Calculated properties

compound & space group & case & method & result \\
\hline
ordered LiBa$_{0.5}$Ca$_{0.5}$As & P$\bar{3}$m1 & - & PBEsol & bulk modulus K 43 GPa \\
Fr2LuAgBr6 & Fm-3m & - & r²SCAN & ε$_{s}$ 9 \\
Zr$_{4}$Al$_{3}$ intermetallic & P6/mmm & - & HSE06 & volume 20 Å3/atom \\
silver copper vanadium telluride Ag$_{2}$CuVTe$_{4}$ & P$\bar{4}$2m & - & HISS & Voigt–Reuss–Hill shear modulus 10.14 GPa; modulus of elasticity (Hill average) 26.08 GPa; C11 36.93 GPa; C12 11.18 GPa; C13 11.44 GPa; C33 40.87 GPa \\
CdBeZn2S4 & R3m & - & mTASK & conduction-band effective mass 0.28 m0 \\
hafnium vanadium oxide HfV$_{2}$O$_{4}$ & I4$_{1}$/amd & - & r²SCAN & softest optical mode frequency at q = 0 (negative if unstable) 39.46 1/cm \\
Mg$_{2}$PtZn intermetallic & Fm$\bar{3}$m & - & WC & computed energy band gap 0.0 eV \\
Zn6S5O & Pm & - & SevenNet-0 (machine-learned potential) & volume 19 Å3/atom \\
LaPt$_{2}$Zn$_{2}$ intermetallic & P4/mmm & - & r²SCAN & length of lattice vector a 4.158 angstrom; lattice constant c 5.667 angstrom; ρ$_{calc}$ 11.18 g/cm3; avg. NN distance r$_{NN}$ 2.692 angstrom \\
hafnium mercury telluride HfHgTe$_{2}$ & R$\bar{3}$m & - & r²SCAN & ρ$_{calc}$ 6.994 g/cm3; avg. NN distance r$_{NN}$ 3.104 angstrom; length of lattice vector a 3.970 angstrom; lattice constant c 33.10 angstrom; Te-site bond length averaged over the 3 nearest neighbours 2.882 angstrom \\
ordered SbSeI$_{0.5}$Cl$_{0.5}$ & C2/m & - & HSE06+D3(BJ) & m$_{h}$* (harmonic average over directions) 0.373 m0; energy of mixing ΔE$_{mix}$ (reference states: SbSeCl and SbSeI, both in space group R$\bar{3}$m) 0.145 meV per atom \\
ScPt$_{2}$Zn$_{3}$ intermetallic & P6/mmm & +1% biaxial strain in the (0001) plane & PBEsol & computed energy band gap 0.0 eV \\